Formula  Case  Method  Remark  Result
amorphous multicomponent oxide with In, Ga and Zn cations in a mole ratio of 1:2:1  O atom (bonded to 1 In, 1 Ga and 2 Zn; 3.14 Å from the defect) at interstitial H (charge -1; as a hydroxyl; nearest metals Ga at 2.5 Å, Ga at 2.6 Å, Ga at 2.6 Å, Ga at 2.6 Å and In at 2.6 Å)  HSE06 on r2SCAN geometries  such values missed their lab check; a learned potential made the glass; metals trap two of the electrons, and in HSE06 such forms are almost never as stable as charge +1  ¹⁷O quadrupolar coupling constant C_Q -2.52 MHz
amorphous In-Ga-Zn oxide (In:Ga:Zn = 5:1:3)  O atom (bonded to 3 In; 2.62 Å from the defect) at an O vacancy holding one H (charge +1; as H on metal; the missing O was bonded to 3 In and 1 Zn; nearest metals Zn at 1.6 Å, In at 2.1 Å, In at 2.6 Å, Zn at 3.0 Å and In at 3.0 Å)  HSE06 on r2SCAN geometries  such values missed their lab check; a learned potential made the glass  ¹⁷O quadrupolar coupling constant C_Q 4.52 MHz
amorphous In-Ga-Zn oxide (In:Ga:Zn = 4:1:1)  O atom (bonded to 4 In; 3.32 Å from the defect) at interstitial H (charge +1; as a hydroxyl; nearest metals Ga at 2.4 Å, In at 2.6 Å, In at 2.6 Å, In at 2.9 Å and Ga at 3.2 Å)  HSE06 on r2SCAN geometries  such values missed their lab check; a learned potential made the glass  ¹⁷O quadrupolar coupling constant C_Q -2.47 MHz
low-density a-InGaZnO4 (ρ = 5.24 g/cm³)  O atom (bonded to 1 In, 1 Ga and 1 Zn; 3.02 Å from the defect) at an O vacancy holding one H (charge -1; as H on metal; the missing O was bonded to 1 Ga and 2 Zn; nearest metals Zn at 1.6 Å, Ga at 1.7 Å, Zn at 2.1 Å, Zn at 2.8 Å and Zn at 3.7 Å)  LAK on r2SCAN geometries  such values missed their lab check; a learned potential made the glass; it may ionize in a larger cell; metals trap two of the electrons, and in HSE06 such forms are almost never as stable as charge +1  ¹⁷O quadrupolar coupling constant C_Q 4.92 MHz
amorphous multicomponent oxide with In, Ga and Zn cations in a mole ratio of 2:1:2  O atom (bonded to 4 In at 2.15 to 2.35 Å), pristine structure from quench run 3  r2SCAN with semicore states  such values missed their lab check; a learned potential made the glass  ¹⁷O quadrupolar coupling constant C_Q -3.09 MHz
In2O3 in the amorphous state  O atom (bonded to 3 In at 2.03 to 2.09 Å), pristine structure from quench run 3  r²SCAN  such values missed their lab check; a learned potential made the glass  ¹⁷O quadrupolar coupling constant C_Q 5.88 MHz; quadrupole asymmetry parameter η 0.45
non-crystalline In-Zn oxide of metal composition In:Zn = 1:3  O atom (bonded to 1 In and 3 Zn; 3.24 Å from the defect) at an O vacancy holding one H (charge +1; as H on metal; the missing O was bonded to 2 In and 2 Zn; nearest metals Zn at 1.8 Å, Zn at 2.3 Å, In at 2.5 Å, In at 2.6 Å and Zn at 2.8 Å)  r²SCAN  such values missed their lab check; a learned potential made the glass  ¹⁷O quadrupolar coupling constant C_Q -1.74 MHz; quadrupole asymmetry parameter η 0.22
non-crystalline In-Zn oxide of metal composition In:Zn = 2:1  O atom (bonded to 3 In and 1 Zn; 3.49 Å from the defect) at interstitial H (charge -1; as H on metal; nearest metals Zn at 1.7 Å, In at 1.8 Å, Zn at 3.0 Å, In at 3.2 Å and In at 3.3 Å)  HSE06 on r2SCAN geometries  such values missed their lab check; a learned potential made the glass; usually not the lowest form at this charge  ¹⁷O quadrupolar coupling constant C_Q -1.92 MHz
amorphous In-Ga-Zn oxide (In:Ga:Zn = 1:3:2)  O atom (bonded to 1 In, 1 Ga and 1 Zn; 3.12 Å from the defect) at an O vacancy (charge +2; the missing O was bonded to 2 In, 1 Ga and 1 Zn; nearest metals Ga at 2.1 Å, In at 2.3 Å, Zn at 2.5 Å, In at 2.7 Å and Ga at 3.6 Å)  HSE06 on r2SCAN geometries  such values missed their lab check; a learned potential made the glass; includes a lasting rearrangement of the glass  ¹⁷O quadrupolar coupling constant C_Q 5.13 MHz
amorphous multicomponent oxide with In, Ga and Zn cations in a mole ratio of 1:4:1  O atom (bonded to 3 Ga; 2.94 Å from the defect) at an O vacancy holding one H (charge +1; as H on metal; the missing O was bonded to 3 Ga; nearest metals Ga at 1.8 Å, Ga at 2.0 Å, Ga at 2.2 Å, Ga at 3.1 Å and Zn at 3.1 Å)  r²SCAN  such values missed their lab check; a learned potential made the glass  ¹⁷O quadrupolar coupling constant C_Q 5.09 MHz; quadrupole asymmetry parameter η 0.68
amorphous multicomponent oxide with In, Ga and Zn cations in a mole ratio of 1:1:4  O atom (bonded to 2 In and 1 Zn; 3.21 Å from the defect) at an O vacancy holding one H (charge +1; as H on metal; the missing O was bonded to 1 In and 2 Zn; nearest metals Zn at 1.8 Å, In at 2.0 Å, Zn at 3.0 Å, Zn at 3.1 Å and Ga at 3.1 Å)  LAK on r2SCAN geometries  such values missed their lab check; a learned potential made the glass  ¹⁷O quadrupolar coupling constant C_Q 5.67 MHz
amorphous multicomponent oxide with In, Ga and Zn cations in a mole ratio of 2:1:1  O atom (bonded to 4 In at 2.08 to 2.36 Å), pristine structure from quench run 1  LAK on r2SCAN geometries  such values missed their lab check; a learned potential made the glass; the sign means little, as η is near 1  ¹⁷O quadrupolar coupling constant C_Q -1.67 MHz
amorphous In-Ga-Zn oxide (In:Ga:Zn = 4:2:3)  O atom (bonded to 3 In and 1 Zn; 2.53 Å from the defect) at an O vacancy (charge 0; the missing O was bonded to 4 In; nearest metals In at 2.2 Å, In at 2.2 Å, In at 2.4 Å, In at 2.4 Å and In at 3.1 Å)  LAK on r2SCAN geometries  such values missed their lab check; a learned potential made the glass  ¹⁷O quadrupolar coupling constant C_Q 5.09 MHz
amorphous multicomponent oxide with In, Ga and Zn cations in a mole ratio of 2:1:3  O atom (bonded to 2 In and 2 Zn; 2.39 Å from the defect) at interstitial H (charge -1; as a hydroxyl; nearest metals Ga at 2.4 Å, Zn at 2.5 Å, Zn at 2.5 Å, In at 2.5 Å and Zn at 2.6 Å)  LAK on r2SCAN geometries  such values missed their lab check; a learned potential made the glass; it may ionize in a larger cell; metals trap two of the electrons, and in HSE06 such forms are almost never as stable as charge +1; includes a lasting rearrangement of the glass  ¹⁷O quadrupolar coupling constant C_Q 3.20 MHz
non-crystalline In-Ga oxide of metal composition In:Ga = 2:1  O atom (bonded to 4 In at 2.03 to 2.37 Å), pristine structure from quench run 2  r2SCAN with semicore states  such values missed their lab check; a learned potential made the glass  ¹⁷O quadrupolar coupling constant C_Q 2.82 MHz
amorphous multicomponent oxide with In, Ga and Zn cations in a mole ratio of 10:1:1  O atom (bonded to 4 In at 2.20 to 2.44 Å), pristine structure from quench run 2  LAK on r2SCAN geometries  such values missed their lab check; a learned potential made the glass; the sign means little, as η is near 1  ¹⁷O quadrupolar coupling constant C_Q 2.45 MHz